clean Cu(111) surface, reaction benzaldehyde → C7H5O* + H* (by C-H scission), A = 0.88 nm² per cell by RPBE//r2SCAN+rVV10 (remark: not checked against measurements) => reaction energy from the separated reactants to the adsorbed products 1.40 eV
a-Al2O3 with a surface OH coverage of 7.2 per nm², reaction O-H* + MoCl5 → O-MoCl4* + HCl at a full inhibitor layer of butanoic acid (bound by nPrCOOH + OH* → C4H7O2* + H2O; 4.5 per nm²), less one molecule per cell,, A = 1.11 nm² per cell by optB88-vdW//r2SCAN+rVV10 (remark: not checked against measurements; a surface atom is drawn up, over an unknown barrier; one patch of a glass that a learned potential made; the reference layer relaxed to a lower form; the separated products may be too high; the slab has a lower form) => reaction energy including product desorption, relative to the separated reactants -0.22 eV
NHNH(ads) → 2 NH(ads) on Mo(110) by r2SCAN+rVV10//rev-vdW-DF2 (remark: not checked against measurements) => reaction energy with each species adsorbed separately -2.61 eV
methylated a-SiO2 (SiOCH model) with 2.8 Si-CH3 and 1.4 OH per nm², reaction [C4H12NSi]* + Ru(chd)(CO)3 → [C4H12NSi]Ru(chd)(CO)2* + CO (Ru(chd)(CO)3 = tricarbonyl(1,3-cyclohexadiene)ruthenium) at a full inhibitor layer of bis(dimethylamino)dimethylsilane (bound by SiMe2(NMe2)2 + H* → SiC4H12N* + C2H7N; 0.7 per nm²), A = 1.45 nm² per cell by HSE06-D3(BJ)//r2SCAN+rVV10 (remark: not checked against measurements; one patch of a glass that a learned potential made; the slab may have a lower form) => reaction energy from the separated reactants to the adsorbed products 0.61 eV, reaction energy including product desorption, relative to the separated reactants 0.75 eV
the reaction C2* → 2 C* on Si-terminated HfSi(210) (axes b < c < a) by r2SCAN+rVV10//rev-vdW-DF2 (remark: not checked against measurements; the surface itself rearranges) => reaction energy with each species adsorbed separately 1.53 eV
the reaction Ru(CH3NC(CH3)NCH2)* → Ru* + CH3NC(CH3)NCH2* on Ru(10-15) by r2SCAN+rVV10//rev-vdW-DF2 (remark: this method puts whole depositions too far uphill) => reaction energy with each species adsorbed separately -0.05 eV
the reaction Rh(CH2CHCH2)(CH2CHCH)* → Rh(CH2CHCH2)* + CH2CHCH* on Rh(211) by RPBE//rev-vdW-DF2 (remark: this method puts whole depositions too far uphill) => reaction energy with each species adsorbed separately -0.07 eV
loss of one Cl atom from adsorbed SiBrCl3 to the surface, forming SiBrCl2* and Cl*, on Si-terminated TiSi2 (C54) (111) by RPBE//rev-vdW-DF2 (remark: not checked against measurements) => reaction energy with each species adsorbed separately -0.32 eV
CCCCC(ads) → CCC(ads) + C2(ads) on Al3Ta(110) with Al termination by rev-vdW-DF2 (remark: not checked against measurements) => reaction energy with each species adsorbed separately -0.95 eV
IrH(CO)2(a) → IrH(CO)(a) + CO(a) on the iridium (111) surface by r2SCAN+rVV10//rev-vdW-DF2 (remark: this method puts whole depositions too far uphill) => reaction energy with each species adsorbed separately -0.22 eV
*C2H4 + *O → *CH2CH + *OH on Ni(111) by RPBE//rev-vdW-DF2 (remark: not checked against measurements) => reaction energy with each species adsorbed separately 0.31 eV
the reaction TiHF* → TiH* + F* on N/Ti-terminated TiN(100) by RPBE//rev-vdW-DF2 (remark: this method puts whole depositions too far uphill) => reaction energy with each species adsorbed separately 1.35 eV
hydroxylated monoclinic ZrO2(-111), with 4.5 bridging OH per nm², reaction O-H* + Ru(EtCp)(NC4H4) → O-Ru(NC4H4)* + EtCpH (Ru(EtCp)(NC4H4) = (ethylcyclopentadienyl)(pyrrolyl)ruthenium), 1.33 nm² cell by r2SCAN+rVV10 (remark: not checked against measurements) => reaction energy from the separated reactants to the adsorbed products 0.08 eV, reaction energy including product desorption, relative to the separated reactants 1.75 eV, energy of the separated products relative to the separated reactants, with surface annealing 1.10 eV, energy of desorption of the volatile product 1.67 eV
the reaction CF* → C* + F* on Co(0001) by r2SCAN+rVV10//rev-vdW-DF2 (remark: not checked against measurements) => reaction energy with each species adsorbed separately -0.42 eV
otherwise adsorbate-free Si(001)-(2×1), reaction GeH3* → GeH2* + H* (decomposition of an adsorbed fragment; the group's H moves to a surface Si atom that is three or more bonds from its site, and its Ge atom bonds to a surface Si atom that is two bonds from its site) at the two atoms of one dimer (Si-GeH3 and Si-H), A = 2.36 nm² per surface cell by rev-vdW-DF2//r2SCAN+rVV10 (remark: not checked against measurements; the path was followed in a higher electronic state) => ΔrE -0.51 eV
otherwise H-passivated Ge(001)-2×1 surface, reaction Cl* + H* → HCl(g) (recombinative desorption) with one atom from each of two neighbouring top atoms that aren't dimerised (GeH-Cl and SnH-H), A = 2.56 nm² per surface cell by RPBE//r2SCAN+rVV10 (remark: not checked against measurements) => reaction energy to the separated products -0.15 eV, reaction energy to the adsorbed products, before desorption -0.09 eV, energy required to desorb the gaseous product -0.05 eV